{"formula": "hexagonal NbCrGaC", "sg": "P6₃mc", "case": "B_C defect, 1-in-8 replacement", "xc": "rev-vdW-DF2", "density of states within about 0.4 eV of the Fermi level [states/eV per atom]": 0.679}
{"formula": "SrZnSn", "sg": "P63/mmc", "xc": "r²SCAN", "density of states within about 0.4 eV of the Fermi level [states/eV per atom]": 0.251}
{"formula": "trigonal Sc₂Se", "sg": "P3̄m1", "xc": "PBEsol", "density of states within about 0.4 eV of the Fermi level [states/eV per atom]": 1.110}
{"formula": "tetragonal NiAgCu₂", "sg": "P4/mmm", "xc": "AM05", "density of states within about 0.4 eV of the Fermi level [states/eV per atom]": 0.687}
{"formula": "orthorhombic Ni₁₃Cu₃", "sg": "Amm2", "xc": "LDA", "density of states within about 0.4 eV of the Fermi level [states/eV per atom]": 1.495, "spin polarisation near the Fermi level [%]": -52.94, "largest spin moment on one atom [μB]": 0.560}
{"formula": "monoclinic Ru₅Pt₇", "sg": "Cm", "case": "neutral V_Pt defect (site 1 of 7), supercell size: 36 atoms", "xc": "PBEsol", "density of states within about 0.4 eV of the Fermi level [states/eV per atom]": 1.032}
{"formula": "cubic Ti₃AuC", "sg": "Pm3̄m", "case": "Hf_Ti defect, 1-in-21 replacement", "xc": "PBEsol", "density of states within about 0.4 eV of the Fermi level [states/eV per atom]": 0.678}
{"formula": "cubic HfCu₄Al", "sg": "F4̄3m", "case": "Ni_Cu defect, 1-in-16 replacement", "xc": "LDA", "density of states within about 0.4 eV of the Fermi level [states/eV per atom]": 0.410}
{"formula": "monoclinic Ca₆Mg₅Al", "sg": "C2/m", "case": "Sn_Mg defect (site 1 of 3), 1-in-10 replacement", "xc": "HISS", "density of states within about 0.4 eV of the Fermi level [states/eV per atom]": 0.523}
{"formula": "monoclinic BaPt₃", "sg": "C2/m", "case": "La_Ba defect (20-fold site), 1-in-9 replacement", "xc": "HSE06", "density of states within about 0.4 eV of the Fermi level [states/eV per atom]": 0.451}
{"formula": "tetragonal ZrTi₂Al₅", "sg": "I4/mmm", "case": "Si_Al defect (next to 8 Al and 4 Zr), 1-in-25 replacement", "xc": "HISS", "density of states within about 0.4 eV of the Fermi level [states/eV per atom]": 0.333}
{"formula": "ScCo4Sn2Ge4", "sg": "I-42m", "xc": "r2SCAN+rVV10", "density of states within about 0.4 eV of the Fermi level [states/eV per atom]": 0.484}
{"formula": "La2Pt4ZnGa3", "sg": "P-4m2", "case": "neutral Pt vacancy (site 3 of 3), 30-atom cell", "xc": "PBEsol", "density of states within about 0.4 eV of the Fermi level [states/eV per atom]": 0.615}
{"formula": "tetragonal YAu₂Al₄Si", "sg": "P4/nmm", "case": "Cu_Au defect (5-fold site), 1-in-8 replacement", "xc": "r2SCAN+D3(BJ)-ATM+SOC", "density of states within about 0.4 eV of the Fermi level [states/eV per atom]": 0.201}
{"formula": "AuAg2", "sg": "I41/amd", "case": "neutral Ag vacancy (next to 8 Ag and 4 Au), 24-atom cell", "xc": "LDA", "density of states within about 0.4 eV of the Fermi level [states/eV per atom]": 0.301}
{"formula": "monoclinic ordered Sc₂P₀.₅As₀.₅Bi", "sg": "P2/m", "case": "neutral Bi_P defect, supercell size: 32 atoms", "xc": "PBEsol", "density of states within about 0.4 eV of the Fermi level [states/eV per atom]": 0.378}
{"formula": "Y5Al3C4", "sg": "P4/mbm", "xc": "r2SCAN-L", "density of states within about 0.4 eV of the Fermi level [states/eV per atom]": 0.292}
{"formula": "Mg5YAg6", "sg": "P2/m", "xc": "LDA", "density of states within about 0.4 eV of the Fermi level [states/eV per atom]": 0.353}
{"formula": "orthorhombic ordered LaAl₂Sn₀.₅Si₁.₅", "sg": "Amm2", "xc": "HSE06", "density of states within about 0.4 eV of the Fermi level [states/eV per atom]": 0.438, "highest zone-centre vibration of the computed cell [cm⁻¹]": 356.0, "energy of mixing from LaAl2Si2 and LaAl2Sn2 in the I4/mmm structure [meV/atom]": 21.25}
{"formula": "Sr3Ti2RhO9", "sg": "P-3m1", "case": "Fe substituting for Ti, 1 in 6", "xc": "PBEsol", "remark": "doubtful: the cell isn't fully relaxed", "density of states within about 0.4 eV of the Fermi level [states/eV per atom]": 0.294, "spin polarisation near the Fermi level [%]": -33.98, "net spin moment of the cell [μB]": 4.992, "largest spin moment on one atom [μB]": 1.841}
{"formula": "tetragonal Sc₅CuZn₄", "sg": "P4/mmm", "case": "neutral V_Sc defect (site 1 of 3), supercell size: 40 atoms", "xc": "r²SCAN", "density of states within about 0.4 eV of the Fermi level [states/eV per atom]": 0.741}
{"formula": "monoclinic Ir₂Co₈NiPt", "sg": "C2", "xc": "BEEF-vdW", "density of states within about 0.4 eV of the Fermi level [states/eV per atom]": 1.238, "spin polarisation near the Fermi level [%]": -39.24, "largest spin moment on one atom [μB]": 1.762}
{"formula": "orthorhombic La₂Pt₄NiGa₃", "sg": "C222", "case": "Si_Ga defect (5-fold site), 1-in-9 replacement", "xc": "PBEsol", "density of states within about 0.4 eV of the Fermi level [states/eV per atom]": 0.613}
{"formula": "YCu6Ge2", "sg": "P4/mmm", "case": "neutral H interstitial, 36-atom cell", "xc": "PBEsol", "density of states within about 0.4 eV of the Fermi level [states/eV per atom]": 0.301}
{"formula": "orthorhombic Ag₁₀Au₂AlSn₃", "sg": "Pmm2", "case": "two solute atoms far from each other", "xc": "LDA", "remark": "doubtful", "density of states within about 0.4 eV of the Fermi level [states/eV per atom]": 0.286}
{"formula": "hexagonal Sc₅Si₃", "sg": "P6₃/mcm", "case": "Bi_Sc defect (8-fold site), x_Bi = 3.33%", "xc": "AM05", "density of states within about 0.4 eV of the Fermi level [states/eV per atom]": 0.703}
{"formula": "monoclinic Pd₅In₆", "sg": "C2/m", "case": "neutral V_In defect (13-fold site), supercell size: 33 atoms", "xc": "PBEsol", "density of states within about 0.4 eV of the Fermi level [states/eV per atom]": 0.375}
{"formula": "tetragonal ordered MnAl₀.₂₅Ga₀.₇₅Ge", "sg": "I4mm", "xc": "r²SCAN", "density of states within about 0.4 eV of the Fermi level [states/eV per atom]": 0.412, "spin polarisation near the Fermi level [%]": 23.19, "largest spin moment on one atom [μB]": 2.758, "energy of mixing from MnGaGe and MnAlGe in the P4/nmm structure [meV/atom]": 8.609, "Poisson's ratio (Hill average)": 0.056, "longitudinal speed of sound in a polycrystal [km/s]": 4.330}
{"formula": "triclinic In₄N₂PAs", "sg": "P1", "xc": "SOGGA", "density of states within about 0.4 eV of the Fermi level [states/eV per atom]": 0.143}
{"formula": "tetragonal WPd₂Ag", "sg": "P4/mmm", "xc": "r2SCAN+SOC", "density of states within about 0.4 eV of the Fermi level [states/eV per atom]": 0.520}
{"formula": "trigonal ZrTa₃W₈", "sg": "P3m1", "xc": "PBEsol", "density of states within about 0.4 eV of the Fermi level [states/eV per atom]": 0.729, "energy of mixing from TaW2 and ZrW2 in the P63/mmc structure [meV/atom]": -0.914}
{"formula": "tetragonal Hf₅Te₄", "sg": "I4/m", "case": "Y_Hf defect (12-fold site), x_Y = 10%", "xc": "r2SCAN+SOC", "density of states within about 0.4 eV of the Fermi level [states/eV per atom]": 0.587}